First-principles data

optB88-vdW//rev-vdW-DF2 run on adsorbed N2H4 on Rh(111) with preadsorbed CH2CHCH2 at 2.0 per nm², 1.01 nm² surface supercell (remark: the same calculation in rev-vdW-DF2 missed its lab check on clean surfaces) finished: binding energy to the surface (negative if bound) = -1.22 eV, ΔΔE_ads vs. clean surface (positive = weaker binding) = 0.30 eV
CCSD(T)//ωB97X-D3(BJ) run on gas-phase electron-impact dissociative ionization e + ReO(NH2) → Re(NH2)⁺ + O + 2e (remark: not checked against measurements; a large triples correction) finished: reaction threshold energy from thermochemistry at 0 K = 13.96 eV
r²SCAN+rVV10 with HSE06 band edges run on monoclinic diarsenic tritelluride, tungsten substitutional on arsenic (WAs), at the 4i position with 6 Te nearest neighbours, average bond length 2.87 Å, with elemental reservoirs (remark: not checked against measurements) finished: defect formation energy with E_F halfway between the VBM and CBM = 0.86 eV, most stable charge state with the Fermi level at midgap = 1 e
HSE06 on r²SCAN+rVV10 geometries run on 2H-WSe2 (P63/mmc) containing 2.0×10²¹ cm⁻³ substitutional N_Se defects (6.25% of Se sites), layered bulk, periodic dopants (q = 0), undoped r2SCAN+rVV10 cell, w/o SOC (remark: not checked against measurements) finished: calculated bandgap of the undoped material = 1.496 eV
transition-state theory on rev-vdW-DF2//r²SCAN+rVV10 run on bare TiN(100) surface, reaction [C4H9S]* + Mo(cht)(CO)3 → [C4H9S]Mo(cht)(CO)2* + CO (Mo(cht)(CO)3 = tricarbonyl(cycloheptatriene)molybdenum) at a full inhibitor layer of butanethiol (bound by BuSH → C4H9S* + ½ H2; 5.6 per nm²), surface cell area 1.78 nm², p = 10 Pa (remark: not checked against measurements; from a constrained structure, not a true saddle; its electronic state is in doubt; the reference layer relaxed to a lower form; with estimated vibrations) finished: Arrhenius E_a of the reaction from the adsorbed state at 250 °C = 5.57 eV, log10(k/s⁻¹) from the adsorbed state at 250 °C = -42.8
HSE06-D3(BJ)//r²SCAN+rVV10 run on SiO2(101) surface (α-cristobalite) bearing 4.9 OH/nm² as single silanols, reaction O-SiMe3* + Sn(NMe2)4 → O-Sn(NMe2)3* + SiMe3(NMe2) (inhibitor's displacement; following O-H* + SiMe3(NMe2) → O-SiMe3* + HNMe2; the grafted Si is bonded to one O of the surface), surface cell area 1.63 nm² (remark: not checked against measurements; a lower path may exist; includes a rearrangement after desorption) finished: energetic span δE, max(E_j − E_i) with state j after state i, desorption included = 2.51 eV
B2GP-PLYP-D3(BJ)//ωB97X-D3(BJ) run on the gas-phase dissociative electron attachment e⁻ + In(OMe)2 → In(OMe)⁻ + OCH3 (remark: not checked against measurements) finished: reaction threshold energy from thermochemistry at 0 K = 1.00 eV
transition-state theory on r²SCAN+rVV10 run on a-HfO2 slab with 6.7 surface OH per nm², reaction O-[C6H11]* + Hf(NMe2)4 → O-Hf(NMe2)3* + [C6H11]NMe2 (Hf(NMe2)4 = tetrakis(dimethylamido)hafnium) at a full inhibitor layer of 3-hexyne (bound by hexyne + H* → C6H11*; 2.5 per nm²), surface cell area 1.19 nm², p = 10 Pa (remark: not checked against measurements; an unconfirmed saddle; one patch of a glass that a learned potential made; with estimated vibrations) finished: Arrhenius E_a of the reaction from the adsorbed state at 250 °C = 1.42 eV, log10 of the frequency factor for reaction of the adsorbed molecule in s⁻¹ at 250 °C = 9.0, log10(k/s⁻¹) from the adsorbed state at 250 °C = -4.7, log10 of the back-reaction rate constant in s⁻¹ at 250 °C = -0.3, base-10 logarithm of the reactive sticking coefficient, 250 °C = -17.4
r²SCAN+rVV10 run on clean Mo(110), surface Mo atom (bonded to 10 Mo, and to 2 N of the adsorbate; level with the adsorbate-free surface's top heavy atom; one of 2 alike) beside intact adsorbed N2, coverage 0.89 × 10¹⁴ cm⁻² finished: lower end of the Mo–Mo bond-length range = 2.67 Å, max. Mo-Mo bond distance = 3.27 Å, d(Mo–N_ads) = 2.19 Å
rev-vdW-DF2 run on CH2C surface species on an Al3Ti(110) slab with aluminum termination (remark: this method missed its lab check) finished: formation energy with CH4(g) and H2(g) as reference states = 2.30 eV
HSE06 ΔSCF on r²SCAN geometries run on amorphous InGaZnO4 (cooled at 270 K/ps), In atom (neighbours O at 2.04, 2.06, 2.10, 2.25 and 2.41 Å; nearest metal Ga at 3.29 Å), defect-free, quenched sample 6 (remark: not checked against measurements; a learned potential made the glass) finished: In 3d XPS binding energy shift vs. the mean over In atoms in the defect-free film = 0.00 eV
harmonic free energies on r²SCAN+rVV10//rev-vdW-DF2 run on an adlayer of atomic H on Ni/Si-terminated NiSi(010) (axes b < a < c), 1.16 nm² cell (remark: not checked against measurements; rough, and ignores reactions) finished: equilibrium surface coverage at 200 °C under 10 Pa of H2 = 6.9 per nm², equilibrium surface coverage at 300 °C under 10 Pa of H2 = 3.5 per nm², equilibrium surface coverage at 400 °C under 10 Pa of H2 = 0.0 per nm²
PBEsol + Boltzmann transport with a constant mean free path run on δ-ZrH2 (Fm-3m), r2SCAN structure (remark: the same calculation in r2SCAN missed its lab check; the lattice has imaginary phonons at 295 K in one or more functionals) finished: Hall carrier density at 295 K from the absolute value of the average Hall coefficient = 4.87 ×10²² cm⁻³, ratio of Hall mobility to mean free path (in nm) at 295 K = 0.966 cm² V⁻¹ s⁻¹
r²SCAN+rVV10 run on hydrogenated amorphous silicon carbon nitride (SiCN:H) with 39 at.% H (model composition Si36N22C28H54), reaction Si-C + CH3OH → Si-OCH3 + H-C of one molecule with one Si-C bond, one representative site, d(Si–C) = 1.87 Å, attacked Si bound to 1 N + 3 C, leaving C to 2 H + 2 Si, ∠Si–C–X = 105°, 113°, 117° (remark: not checked against measurements; the glass is a bond-switching model) finished: relative energy ΔE of the reactant complex (free gas + empty glass = 0) = -0.53 eV
r²SCAN+rVV10 run on clean Ru(0001), reaction RuO4 → RuO3* + O* at a full inhibitor layer of bis(dimethylamino)dimethylsilane (bound by SiMe2(NMe2)2 → SiC6H17N2* + ½ H2; 1.9 per nm²), 1.57 nm² surface unit cell (remark: not checked against measurements; other bonds change too; the inhibitors move aside, over an unknown barrier) finished: ΔE_r for forming the adsorbed products from the non-interacting reactants = -5.75 eV
r²SCAN+rVV10 run on supported W_3 cluster on bare RuO2(110), lowest-energy structure found, surface reactions included (remark: this method missed its lab check; it reacts with the surface, and a lower structure may well be missing; the slab's magnetism may be an artefact) finished: binding energy per atom relative to isolated adatoms (positive = bound) = -0.99 eV, energy per atom relative to the bulk metal = -0.50 eV, cohesive energy per atom of the adsorbed cluster, including its bonding to the surface, vs. free atoms (positive = bound) = 8.86 eV
HISS run on interstitial H in amorphous In-Ga-Zn oxide (In:Ga:Zn = 2:1:1), 171-atom sample no. 1, Fermi level at the conduction band minimum, against ½H2 (remark: a learned potential made the glass; not checked against measurements; includes a lasting rearrangement of the glass) finished: formation energy at the energetically preferred site for a hydroxyl beside a pair of trapped electrons, net charge -1 = -0.21 eV
r²SCAN run on monoclinic (P21/c) ZrO2 with Yb on 12.5% of the cation sites and compensating vacancies on 3.12% of the O sites, stress-free, one quasi-random Zr28Yb4O62 cell finished: average low-frequency dielectric constant at constant strain = 19.2, minimum principal value of the static relative permittivity tensor at fixed strain = 16.3, intermediate principal static dielectric constant at constant strain = 20.3, highest principal static k value at fixed strain = 20.9
scalar-relativistic LDA run on calcium–zinc neutral-atom pair in isolation, head-on impact, CM-frame energies, lowest electronic state obtained (remark: not checked against measurements) finished: distance of closest approach at 1 eV = 2.345 Å, distance of closest approach at 3 eV = 1.975 Å, distance of closest approach at 10 eV = 1.562 Å, distance of closest approach at 30 eV = 1.253 Å, distance of closest approach at 100 eV = 0.962 Å, distance of closest approach at 300 eV = 0.719 Å
DD-r²SCAN run on bixbyite diindium trioxide, lithium substitutional on indium (LiIn), In site type: 6 × O at mean 2.19 Å, spin polarization 1 μB at q = -1 and 0 μB at q = -2 (remark: one charge is never the lowest (negative U); the host also self-traps holes; from an extrapolated curve; such barriers missed their lab check, and real ones can be far lower) finished: classical thermal barrier for hole capture from the 1D configuration-coordinate model, starting charge state -2 = 0.24 eV
r²SCAN on r²SCAN+rVV10 geometries run on bare AlN(10-10) surface, intact adsorbed HfCl4, coverage 1.08 × 10¹⁴ cm⁻² finished: change in vacuum level on adsorption (after minus before) = 0.25 eV
r²SCAN run on monoclinic ZrO2 (P21/c), F on O's site, charge +1, at a 3-fold site of O, C1 symmetry, atom: the defect's F, with 3 Zr and 2 O as neighbours finished: largest wavenumber from the one-atom partial Hessian (rest of the lattice frozen) = 456 cm-1, middle principal Einstein frequency of the atom with the rest of the lattice held fixed = 342 cm-1, Einstein wavenumber along the softest principal axis (all other atoms fixed) = 196 cm-1
B2GP-PLYP-D3(BJ)//ωB97X-D3(BJ) run on gas-phase dissociative electron attachment e⁻ + SiCpCl2 → SiCl2 + Cp⁻ (remark: not checked against measurements) finished: reaction threshold energy from thermochemistry at 0 K = -0.46 eV
HSE06 on r²SCAN+rVV10 geometries run on polar orthorhombic (Pca21) HfO2 with La on 6.25% of the cation sites and Nb on 6.25% of the cation sites, (001) film at 0% biaxial strain, one quasi-random Hf28La2Nb2O64 cell (remark: not checked against measurements) finished: calculated E_gap (counting any defect levels) = 4.6 eV